gaseous HfF(NH2)⁻, doublet, anion of: amidofluorohafnium / ωB97X-D3(BJ) / zero-point energy correction 0.656 eV / lowest harmonic vibrational wavenumber 83 1/cm / ω_max (harmonic) 3646 1/cm
an isolated pair of neutral Cl and Au atoms, lowest electronic state found, head-on collision, by centre-of-mass energy / scalar-relativistic PBE0 (remark: not checked against measurements) / distance of closest approach at 1 eV 1.737 Å / distance of closest approach at 3 eV 1.669 Å / distance of closest approach at 10 eV 1.522 Å / distance of closest approach at 30 eV 1.324 Å / distance of closest approach at 100 eV 1.069 Å / distance of closest approach at 300 eV 0.843 Å
gas-phase reaction AsMe2(OMe) → AsMe2 + OMe / a collision-limit estimate on ωB97M-V//PBE0-D3(BJ) (remark: not checked against measurements) / log₁₀ of the upper-bound high-pressure-limit rate coefficient in s⁻¹ at 200 °C -13.9 / log₁₀ of the upper-bound high-pressure-limit rate coefficient in s⁻¹ at 300 °C -8.3 / log₁₀ of the upper-bound high-pressure-limit rate coefficient in s⁻¹ at 400 °C -4.3
clean (101) surface of anatase TiO2, ligand transfer O* + SO2Cl2 → O-SO2Cl* + Cl*, which hands Cl to a top Ti atom (originally bonded to 5 O), 1.55 nm^2 surface supercell / RPBE//r²SCAN+rVV10 (remark: not checked against measurements) / forward activation barrier starting from the adsorbed reactant 1.48 eV / transition-state energy relative to the separated reactants 1.66 eV / activation energy of the reverse reaction 1.89 eV / overall activation barrier (maximum energy increase from any state to a subsequent one) 1.66 eV
CH4 on CH3-covered, Al-terminated θ-CuAl2(001) (CH3 coverage 8.2 nm⁻²), cell cross-section 1.46 nm^2 / rev-vdW-DF2 (remark: this method missed its lab check on clean surfaces) / adsorption energy (negative values indicate binding) -0.13 eV / change in adsorption energy relative to the clean surface (positive = weaker binding) -0.01 eV
Ru (0001), bare, reaction Ru(EtCp)2 → C14H17Ru* + H* (by C-H scission; Ru(EtCp)2 = bis(ethylcyclopentadienyl)ruthenium) at a full inhibitor layer of 1,2,4-triazole (bound by triazole → C2H3N3*; 3.8 per nm²), less one molecule per cell,, supercell area 1.57 nm², p_gas = 10 Pa / transition-state theory on r²SCAN+rVV10 (remark: not checked against measurements; assumes that the H is carried off; with estimated vibrations) / log₁₀ of the net reaction rate per surface site (s⁻¹) at 150 °C, side reactions ignored 4.2 / log₁₀ of the net reaction rate per surface site (s⁻¹) at 250 °C, side reactions ignored 4.1 / log₁₀ of the net reaction rate per surface site (s⁻¹) at 350 °C, side reactions ignored 4.1
ALD surface step HCOOH* + O* → HCOO* + OH* on Mo(110) with 6.2 nm⁻² of preadsorbed O, cell cross-section 1.12 nm^2 / harmonic transition-state theory on RPBE//rev-vdW-DF2 (remark: the layer rearranges into a higher form than its reference, and a lower one may exist) / log₁₀(k1/s⁻¹), forward step, per site with θ = 1 for each adsorbed reactant, T = 200 °C 12.5 / log₁₀(k1/s⁻¹), forward step, per site with θ = 1 for each adsorbed reactant, T = 300 °C 12.5 / log₁₀(k1/s⁻¹), forward step, per site with θ = 1 for each adsorbed reactant, T = 400 °C 12.6 / base-10 logarithm of the per-site reverse rate constant in s⁻¹ at 300 °C and unit coverages 7.5
(Zn, Mo)-codoped w-AlN with Zn on 12.5% and Mo on 4.17% of cation sites, zero stress, one Al40Zn6Mo2N48 special quasirandom structure (SQS), single-domain / DFT-LDA (remark: the same calculation in r2SCAN+rVV10 missed its lab check; the gap is narrow, which makes responses unsure) / piezoelectric charge coefficient (d33) 8.1 pm/V / piezoelectric charge coefficient (d31) -3.2 pm/V / piezoelectric charge coefficient (d15) -3.3 pm/V / thin-film piezoelectric coefficient d33,f along c, substrate-clamped 5.72 pm/V
bare rutile SnO2(110), ordered monolayer of the thiol C12H26S (R-SH → RS* + H*, R = dodecyl, H* on a surface anion), 2-molecule cell, 4.66 molecules/nm² / rev-vdW-DF2 (remark: this kind of calculation missed its lab check; sensitive to the slab's thickness; such tilts were far too large; the slab's gap closes, so charge may pass between its sides) / average inclination of the tails to the substrate normal 37 °
Si4O5N2/Si(001) interface, Si dangling bond (backed by three Si, a model of the Pb1 centre) near the interface, 1.0 Å into the Si from interface 2, total charge 0, reaction: Si-H → bare Si + H in a nearby bond / RPBE (remark: one path at one site in one model; the products have a lower arrangement; the same calculation in HSE06 missed its lab check) / reverse reaction barrier 0.24 eV / energy of reaction (final minus initial state) 1.98 eV
amorphous InGaZnO4, In atom (bonded to 5 O; 3.20 Å from the defect) at interstitial H (charge -1; as H on metal; nearest metals Zn at 1.6 Å, Zn at 1.7 Å, In at 3.2 Å, In at 3.2 Å and Ga at 3.3 Å) / r2SCAN meta-GGA (remark: such values missed their lab check, which had only other elements; a learned potential made the glass; usually not the lowest form at this charge) / C_Q (e²qQ/h) of ¹¹⁵In -143 MHz / quadrupolar asymmetry parameter ηQ 0.11
NH2NH* → NH2N* + H* on Cu(111) / r²SCAN+rVV10//rev-vdW-DF2 (remark: the same calculation in rev-vdW-DF2 missed its lab check) / barrier height from the adsorbed reactant to the transition state 1.58 eV
the aqueous cleavage of the W-O bond of WO2(OH)-OWO2OH (a cluster model of WO3) by acid hydrolysis with H3O⁺, 3 further explicit waters, etchant at 1 mol/L, hydrolysis / ωB97M-V/SMD//B3LYP-D4 (remark: this method missed its lab check; probably too high, as the hydronium must stay beside the bond; the metal has fewer neighbors than in many solids, so may react far more easily than its film; the metal may hold too few waters; ωB97M-V's barriers on metals are below measured ones; forms with a further bridge, which can be much lower, were left out) / gas-phase electronic energy term in the Gibbs free energy barrier ΔG‡ at 25 °C 65.9 kJ/mol / solvation contribution to the Gibbs free energy of activation (implicit solvent, 25 °C) -21.0 kJ/mol / ZPE contribution to ΔG‡ at 25 °C 0.5 kJ/mol / thermal enthalpy part of the Gibbs energy barrier at 25 °C -2.7 kJ/mol / entropy term (-TΔS) of the free energy barrier at 25 °C 5.0 kJ/mol
rearranged form of amorphous Si3N4 with F and NH, after replacing 0.9 N per nm² by 3 F each, reaction N(surface) + 3 HF(g) → 3 F(surface) + NH3(g), 1.16 nm^2 surface supercell / HSE06//r²SCAN+rVV10 (remark: not checked against measurements; its edge-sharing tetrahedra may be unusually reactive; one patch of a glass that a learned potential made) / coverage-averaged reaction energy, 0 → this coverage -4.23 eV
O vacancy occupied by a single H atom in amorphous In-Ga-Zn-O (In:Ga:Zn = 1:3:6), q = +1, d(H–In) = 2.04 Å, 2.05 Å, d_min(H···O) = 2.49 Å / r2SCAN meta-GGA (remark: a learned potential made the glass; this method's wavenumbers just missed their lab check) / ω_max of H (harmonic) 1037 1/cm / Bader charge of H -0.49 e
W(110)/a-Al2O3/W(110), Al atom (bonded to 3 O at 1.81 to 2.02 Å and 1 W at 2.69 Å; 2.6 Å into the amorphous Al2O3 from the electrode's outer plane) in a stack / LAK ΔSCF on r²SCAN geometries (remark: atoms' shifts narrowly missed their lab check; one small model of the interface; the stack has a lower, rebuilt form; the shift's zero is unsure by a few tenths of an eV; the frozen core made Al's shifts 12% off in test molecules) / Al 2p CLS vs. mean BE in a-Al2O3 at 3–5.5 Å from the metal -1.66 eV